Computed values

Formula; Space group; System; Theory; Remark; Result
bare monoclinic HfO2(001); -; "surface O atom (bonded to Hf, and to C of the adsorbate; 0.6 Å above the adsorbate-free surface's top heavy atom) beside intact adsorbed Mo(CO)6, coverage 0.95 per nm²"; PBEsol ΔSCF on r2SCAN+rVV10 geometries; "its lab check passed, but had no case like this; the surface is metastable, as it has a lower form; a bond of the surface opens"; "BE(O 1s) relative to E_vac of the surface prior to adsorption (single-line experimental calibration) 537.35 eV; ΔEB(O 1s) relative to the substrate line 1.17 eV"
ZrN; No. 225; vacancy-assisted cadmium migration, occupying the N lattice site, associated with a missing N atom; RPBE on r2SCAN geometries; not checked against measurements; vacancy–solute binding energy, positive for attraction 0.12 eV
wurtzite AlN; No. 186; Tc_Al, charge -2, spin 2, about Cs symmetry, nucleus: Al with 4 N at 1.82 to 1.91 Å, 3.33 Å from the atom with the most spin, mean of 2 alike; r2SCAN on HSE06 geometries; -; "²⁷Al nuclear quadrupole coupling constant (NQCC) -5.20 MHz; site spin magnetisation (Voronoi-cell integration) 0.010 electrons"
bare cubic TaN(100), distorted; -; Si atom (bonded to O and 3 C) of intact adsorbed SiMe3(OMe), coverage 0.65 per nm²; RPBE ΔSCF on r2SCAN+rVV10 geometries; "its lab check passed, but had no case like this; the thin slab distorts; the surface is metastable, as it has a lower form; the slab is probably too thin, so it may be 0.4 eV off; at best metastable, as a reacted form is lower; the hole is probably overscreened in this small cell"; Si 2p3/2 core-level binding energy (CLBE, Fermi-level reference, aligned to one measured peak) 102.69 eV
Si(100)-(2×1):H with one H per dimer atom; -; etch step (*Si)2(*SiH)Si• + Br2(g) → (*Si)2(*SiH)SiBr + Br(g) (the dangling bond taking Br from Br2), in-plane cell area of 1.18 nm²; HSE06-D3(BJ)//r2SCAN+rVV10 with a ωB97M-V cluster correction; "not checked against measurements; its electronic state is in doubt; without the halogen atom's spin-orbit coupling"; ΔE (separated reactants → adsorbed products) -2.08 eV
Co(CO)2(NO) adsorbed on the Co(0001) surface; -; -; rev-vdW-DF2; "a ligand is bound by another atom than usual; some starts fell apart, so it may be short-lived"; intra-adsorbate N–O bond length 1.28 Å
amorphous In-Zn oxide (In:Zn = 1:3); -; "In atom (bonded to 5 O; to 6 O without the defect; 2.38 Å from the defect) at an O vacancy holding one H (charge +1; as H on metal; the missing O was bonded to 1 In and 3 Zn; nearest metals Zn at 2.0 Å, Zn at 2.1 Å, In at 2.4 Å, Zn at 2.8 Å and Zn at 3.4 Å)"; HSE06 on r2SCAN geometries; "such values missed their lab check, which had only other elements; a learned potential made the glass"; C_Q(¹¹⁵In) -346 MHz
4H-SiC; -; Al_Si–As_Si complex, ground-state configuration in each charge state; r2SCAN; not checked against measurements; "lowest principal value of the force dipole tensor at defect charge q = 0 (positive when it dilates the crystal) 7.7 eV; second-largest principal component of the elastic dipole tensor for charge state 0 (positive if the defect expands the lattice) 7.9 eV; highest principal component of the elastic dipole tensor, P_max (charge state 0, positive for expansion of the host) 8.0 eV"
ZrO2; P42/nmc; tetragonal structure, in tension along [110], other stresses relaxed; r2SCAN; past the first instability in r2SCAN; "stored elastic energy at 20% elongation 487.8 meV atom⁻¹; stored elastic energy at 22.5% elongation 601.9 meV atom⁻¹; stored elastic energy at 25% elongation 725.2 meV atom⁻¹; stored elastic energy at 27.5% elongation 857.1 meV atom⁻¹; stored elastic energy at 30% elongation 996.7 meV atom⁻¹; stored elastic energy at 32.5% elongation 1143.6 meV atom⁻¹"
amorphous In-Zn oxide (In:Zn = 2:1); -; In atom (bonded to 6 O at 2.11 to 2.55 Å), defect-free, quenched sample 3; HSE06 on r2SCAN geometries; "such values missed their lab check, which had only other elements; a learned potential made the glass"; C_Q(¹¹⁵In) -225 MHz
wurtzite Zn0.67Mg0.33O with In on 4.17% of the cation sites and compensating vacancies on 2.08% of the cation sites; -; stress-free, one quasi-random Zn29Mg16In2O48 cell; r2SCAN+rVV10; not checked against measurements; "static dielectric constant in the c-plane, strain-clamped 7.34; static relative permittivity εr along c at constant strain 9.51"
otherwise bare Si0.5Ge0.5(001)-2×1 surface, biaxially strained by −2.0% to match the in-plane lattice of Si; -; "reaction Ge2H5* → GeH2* + GeH3* (decomposition of an adsorbed fragment; the group's GeH3 moves to a surface Si atom that is three or more bonds from its site, and its Ge atom bonds to a surface Ge atom that is two bonds from its site) at the two atoms of one dimer (Si-Ge2H5 and Si-H), surface supercell of 2.36 nm²"; rev-vdW-DF2//r2SCAN+rVV10; "r2SCAN+rVV10 missed its lab check on barriers; a bare dimer is flat rather than buckled in some state; a state with two lone dangling bonds may have a lower, spin-polarized form; one random arrangement of the alloy; other bonds change too; the forward barrier counts from a state in which a bond has already changed; the surface rearranged as it relaxed"; "reaction barrier referenced to the starting point of the path 1.37 eV; backward barrier from an intermediate 0.53 eV"
SiH2Cl2* → SiH2Cl* + Cl* on Ru/Si-terminated CsCl-type RuSi(110) with 7.2 Cl/nm² preadsorbed; -; A = 0.97 nm²; RPBE//rev-vdW-DF2; "the layer rearranges into a higher form than its reference, and a lower one may exist; the saddle has no imaginary mode on a rigid slab; the surface itself rearranges; the saddle is mainly another motion than the bond's breaking; the reactant is unbound in this method, so this means little"; reaction barrier measured from the adsorbed reactant 0.82 eV
HfZrO4; Pc; C on O's site next to Ti on Hf's site, polar orthorhombic phase, Hf and Zr in alternate (001) planes, charge -1, spin 1/2, on the O site with 2 Hf and 1 Zr at a mean 2.11 Å, about C1 symmetry, nucleus: O with 2 Zr at 2.03 to 2.15 Å and 1 Hf at 2.11 Å, 2.93 Å from the atom with the most spin; HSE06; this charge is never the stable one; "isotropic ¹⁷O HFCC -8.66 MHz; axial component of the ¹⁷O hyperfine tensor, (A∥ − A_iso)/2 -2.73 MHz; quadrupolar coupling constant χ of oxygen-17 1.65 MHz; nuclear quadrupole coupling asymmetry η 0.85; site spin magnetisation (Voronoi-cell integration) 0.017 electrons; atomic s spin population ρs (PAW sphere) 0.001 electrons"
Ga-Zn-O in the amorphous phase (Ga:Zn at. ratio 1:2); -; "O atom (bonded to 1 Ga and 3 Zn; to 1 Ga and 2 Zn without the defect; 3.74 Å from the defect) at interstitial H (charge +1; as a hydroxyl; nearest metals Ga at 2.4 Å, Zn at 2.5 Å, Zn at 2.6 Å, Zn at 2.8 Å and Ga at 2.9 Å)"; r2SCAN; "such values missed their lab check; a learned potential made the glass; includes a lasting rearrangement of the glass"; "C_Q(¹⁷O) -2.89 MHz; asymmetry parameter of the nuclear quadrupole interaction 0.52"
amorphous oxide with a metal composition of In:Ga:Zn = 2:3:1; -; "Ga atom (bonded to 5 O; 3.90 Å from the defect) at interstitial H (charge -1; as H on metal; nearest metals Ga at 1.6 Å, Ga at 2.3 Å, Ga at 2.5 Å, Ga at 2.7 Å and Ga at 3.0 Å)"; LAK on r2SCAN geometries; "such values missed their lab check; a learned potential made the glass; usually not the lowest form at this charge"; gallium-71 quadrupolar coupling C_Q -11.3 MHz
gas-phase dissociative ionization e⁻ + Ta(CH2SiMe3)Cl4 → TaCl4⁺ + CH2SiMe3 + 2 e⁻; -; -; r2SCAN-D4//ωB97X-D3(BJ); not checked against measurements; thermodynamic threshold (T = 0 K) 9.52 eV
bixbyite In2O3 exposing an adsorbate-free (111) plane; -; C atom (bonded to 2 H, C and S) of intact adsorbed EtSH, 0.56 nm⁻² coverage; HSE06 ΔSCF on r2SCAN+rVV10 geometries; "its lab check passed, but had no case like this; at best metastable, as a reacted form is lower"; BE(C 1s) relative to E_vac of the surface prior to adsorption (single-line experimental calibration) 291.33 eV
the aqueous cleavage of the Si-Ge bond of SiH(GeH3)(OH)-GeH3 (a cluster model of SiGe) by water (helped by H3PO4); -; 3 further explicit waters, etchant at 1 mol/L, direct path with no adduct; B3LYP-D4/C-PCM; "this method missed its lab check; ωB97M-V's barriers for Ge and SiGe are far above those from measured etch rates"; ΔG at 25 °C from the lower to the upper of the two points defining the ωB97M-V barrier 101.2 kJ/mol
gas-phase oxidative addition Mo(EtCp)2 + SiH4 → MoH(EtCp)2(SiH3); -; -; transition-state theory with Eckart tunneling on PBE0-D3(BJ)//ωB97X-D3(BJ); "the same calculation in ωB97M-V missed its lab check on rates; spin-contaminated; needs a change of spin, so may be far slower; another path, which needs no crossing of spins, may set the rate; may be far slower at low pressure"; "log10(k∞/cm³ molecule⁻¹ s⁻¹) at 100 °C on the singlet surface -19.0; log10(k∞/cm³ molecule⁻¹ s⁻¹) at 200 °C on the singlet surface -17.8; log10(k∞/cm³ molecule⁻¹ s⁻¹) at 300 °C on the singlet surface -17.0; log10(k∞/cm³ molecule⁻¹ s⁻¹) at 400 °C on the singlet surface -16.4"
Ru(Me-amd)2(CO)2 adsorbed on Ru(10-15) precovered with 1.8 Me-amd per nm²; -; 1.69 nm² cell, Me-amd: N,N'-dimethylacetamidinate; rev-vdW-DF2; -; "max. C-C bond length (adsorbate) 1.51 Å; longest Ru–C bond in the adsorbed species 1.93 Å; longest C–O bond in the adsorbed species 1.25 Å"
H interstitial in 3:1:2 (In:Al:Zn) amorphous In-Al-Zn oxide; -; sample-averaged; HSE06 + transition-state theory with r2SCAN prefactors; "a learned potential made the glass; the activation energy is too high, to judge by measurements on In-Ga-Zn oxides"; "log₁₀ Dq (cm² s⁻¹), q = +1, at 100 °C -18.5; log₁₀ Dq (cm² s⁻¹), q = +1, at 200 °C -14.9; log₁₀ Dq (cm² s⁻¹), q = +1, at 300 °C -12.6; log₁₀ Dq (cm² s⁻¹), q = +1, at 400 °C -10.9"
bare bixbyite Y2O3(111); -; reaction Y* + 3 CF3COOH(g) → Y vacancy holding 3 H + Y(CF3COO)3(g) at a top Y atom (originally bonded to 5 O), 1.94 nm² cell; RPBE//r2SCAN+rVV10; r2SCAN+rVV10 missed its lab check on which materials etch; total reaction energy per atom removed -1.08 eV
thermal ALD of RuAl on Al-terminated RuAl(100) from Ru(acac)2(CO)2, then Al(CH3)3; -; doses: 10 Pa for 2 s then 100 Pa for 10 s, with 5 s purges, acac: acetylacetonate; a mean-field microkinetic model on optB88-vdW//rev-vdW-DF2 (worse than guessing on published processes); "this model missed its lab check; the precursor already loosens a ligand as it lands; the model has no sink for the precursor's carbon, so any that stays limits growth; saturation is unsure, as dense layers rebuild the surface; no growth of RuAl, with solid Al2O3 favoured; that may be false, as this functional puts deposition too far uphill; not yet steady"; net growth per cycle of aluminum at a deposition temperature of 300 °C 0.033 atoms/nm²
alpha-quartz SiO2; No. 154; Zr_Si–O_i complex, total spin moment of 1 μB in the +1 charge state and 0 μB in the 0 charge state; HSE06; "it has rearranged away from the named sites; one vibration describes it poorly; such barriers missed their lab check, and real ones can be far lower"; "Marcus activation energy for electron capture by the defect in charge state +1 1.53 eV; ΔEb for hole capture, q = 0 (classical, from potential energy curves along the configuration coordinate) 0.02 eV; Marcus hole-capture barrier, q = 0 0.06 eV"
solid Co(C12H28NP2Se2)2 (C12H28NP2Se2 has SMILES CC(C)P(=[Se])(N=P([Se-])(C(C)C)C(C)C)C(C)C); -; molecular crystal, space group P-1, Z = 2 in the primitive cell; r2SCAN+rVV10//rev-vdW-DF2; the same calculation in rev-vdW-DF2 missed its lab check on differences between like compounds; "static sublimation energy without vibrational contributions 213.5 kJ/mol; ΔH_subl at 298 K (est., static energy less 2RT) 208.5 kJ/mol"
Mo(PF3)6 on silicon-terminated tetragonal MoSi2(112) with a pre-existing PF3 coverage of 1.8 per nm²; -; A = 1.65 nm²; rev-vdW-DF2; "this method missed its lab check on clean surfaces; the layer rearranges into a lower form than its reference"; "adsorption energy (negative values indicate binding) -0.66 eV; change in adsorption energy relative to the clean surface (positive = weaker binding) -0.14 eV"
the aqueous cleavage of the P-O bond of PO(OH)2-OPO(OH)2 (a cluster model of phosphosilicate glass) by H3PO4; -; 3 further explicit waters, etchant at 1 mol/L, associative path; ωB97M-V/SMD//B3LYP-D4; this method missed its lab check; "maximum Gibbs energy rise from the reactants or any minimum to a later transition state at 25 °C 102.6 kJ/mol; log10 of the Eyring rate constant per bond (s⁻¹) at 25 °C and 1 M etchant -5.2; log10 of the dilute-limit bimolecular TST rate constant per bond in M⁻¹ s⁻¹ at 25 °C -1.4"
α-In2Se3-type monolayer Al2SeTe2 (Se-Al-Te-Al-Te, bottom to top); -; AbBaC polar variant clamped to the reference lattice, the reference being the polar form with tetrahedral metal at the bottom; PBEsol; "not checked against measurements; rough, as the gap is nearly or fully closed; the gap closes away from the polar form, so it's sensitive to the k-mesh"; energy relative to the polar phase -6.03 meV per 5-atom cell
a single Sb adatom at an A step (with a square microfacet) of Ag(111); -; -; RPBE; -; energy change on moving from the terrace to the foot of the step -0.677 eV
C; Fd-3m; Al on C's site next to O on C's site, charge -2, spin 1/2, about C1 symmetry, nucleus: C with 3 C at 1.48 to 1.49 Å, with the most spin; r2SCAN on HSE06 geometries; in a test radical the isotropic part was over 25% off the all-electron value; "¹³C isotropic hyperfine parameter a_iso 215 MHz; b(¹³C) (where A∥ = a + 2b) 73.3 MHz"
rutile SnO2; P42/mnm; As on O's site, charge +3, As relaxed off the site, like an interstitial beside a vacancy; r2SCAN; -; "As–Sn distance for the 2nd to 3rd nearest Sn atoms among the neighbors of As and of its initial site 3.10 Å; As–Sn bond-stretching force constant k (2nd–3rd closest Sn among the neighbours of As and of its original site) 1.7 eV/Å²; interatomic distance between As and the 4th nearest of the oxygen atoms neighboring it or its starting position 3.62 Å; As–O stretching force constant for the 4th nearest O among the neighbors of As and of its initial site -0.1 eV/Å²"